{"compound": "W10Mo5Tc3SnSb", "space_group": "Amm2", "system": "no spin", "method": "r²SCAN+rVV10", "mean atomic volume [Å³ per atom]": 16.4}
{"compound": "Al3NbO12P2", "space_group": "C2", "method": "DFT-r2SCAN", "mean atomic volume [Å³ per atom]": 14.1}
{"compound": "WMgNa4N4", "space_group": "I222", "method": "DFT-HSE06", "formation energy [eV atom⁻¹]": -0.42}
{"compound": "WTa2S6(001) surface", "space_group": "Cm", "method": "DFT-r2SCAN", "surface energy γ [J m-2]": 0.05}
{"compound": "Ag4F3", "space_group": "P-3m1", "method": "r²SCAN+rVV10", "theoretical E_gap [eV]": 0.00}
{"compound": "AuMn2Te6", "space_group": "Pbca", "method": "DFT-r2SCAN", "crystallographic density Dx [g cm⁻³]": 7.14, "E_compound − E_competing phases [meV atom⁻¹]": 47, "atomization energy per atom [eV atom⁻¹]": 2.86, "Fermi-level density of states [per eV per atom]": 0.25}
{"compound": "Pt33Te31", "space_group": "R3m", "system": "spin-unpolarized", "method": "r²SCAN+rVV10", "formation energy [eV atom⁻¹]": -0.33}
{"compound": "Ti9N11", "space_group": "P4/mmm", "method": "DFT-r2SCAN", "area-weighted mean surface energy from the Wulff construction [J m-2]": 0.89, "area fraction of the dominant facet family in the Wulff shape [%]": 55, "ECS flatness": 2.48, "elongation of the equilibrium crystal shape": 1, "ECS sphericity": 0.74, "5 nm particle formation energy [eV atom⁻¹]": -1.620}
{"compound": "GaNbSi", "space_group": "Cmcm", "method": "DFT-r2SCAN", "shear modulus μ [GPa]": 113, "Young's modulus [GPa]": 274}
{"compound": "BeMgSiB5", "space_group": "Cmce", "method": "DFT-r2SCAN", "theoretical Eg (direct) [eV]": 1.61}
{"compound": "HfY2S5", "space_group": "C2/m", "method": "DFT-r2SCAN", "shear modulus μ [GPa]": 25, "Young's modulus [GPa]": 62}
{"compound": "Cd30RaS31", "space_group": "R-3", "method": "DFT-PBEsol", "crystallographic density Dx [g cm⁻³]": 6.13, "E_compound − E_competing phases [meV atom⁻¹]": 94}
{"compound": "PtCs2Te2", "space_group": "C2/m", "method": "HSE06, on the structure from r²SCAN+rVV10, of the electrons alone, at long wavelengths", "n_HSE06": 2.448, "birefringence Δn calculated with HSE06": 0.877}
{"compound": "Mg3Na6Si4Se12", "space_group": "P2", "method": "r²SCAN+rVV10", "shear modulus μ [GPa]": 24, "Young's modulus [GPa]": 60}
{"compound": "Ag2PdS", "space_group": "Cmcm", "method": "DFT-r2SCAN", "mean atomic volume [Å³ per atom]": 17.4}
{"compound": "Na2CaP2O7 (sodium calcium pyrophosphate)", "space_group": "P-1", "system": "(001) face, a different cut", "method": "DFT-r2SCAN", "remark": "perhaps lowered by a distortion", "surface energy γ [J m-2]": 0.51}
{"compound": "K2MoO4", "space_group": "C2/m", "method": "r²SCAN+rVV10", "shear modulus μ [GPa]": 11, "Young's modulus [GPa]": 31}
{"compound": "La5Y3O12", "space_group": "P3m1", "method": "DFT-HSE06", "mean atomic volume [Å³ per atom]": 15.3}
{"compound": "Al5AsP4(510) surface", "space_group": "Cmc21", "method": "r²SCAN+rVV10", "surface energy γ [J m-2]": 1.01}
{"compound": "InSbO4 (indium antimonate)", "space_group": "P4/m", "method": "DFT-r2SCAN", "formation energy [eV atom⁻¹]": -1.61}
{"compound": "AlAg2Zr2Li", "space_group": "P4/mmm", "method": "DFT-r2SCAN", "formation energy [eV atom⁻¹]": -0.23}
{"compound": "InLiSeS", "space_group": "C2/m", "method": "r²SCAN+rVV10", "crystallographic density Dx [g cm⁻³]": 4.05, "E_compound − E_competing phases [meV atom⁻¹]": 50, "atomization energy per atom [eV atom⁻¹]": 3.54}
{"compound": "MgAgGe22O46", "space_group": "P-1", "method": "DFT-r2SCAN", "bulk modulus [GPa]": 216}
{"compound": "CsBe6Si9P15", "space_group": "Cmcm", "method": "r²SCAN+rVV10", "crystallographic density Dx [g cm⁻³]": 2.66, "E_compound − E_competing phases [meV atom⁻¹]": 17, "atomization energy per atom [eV atom⁻¹]": 4.31}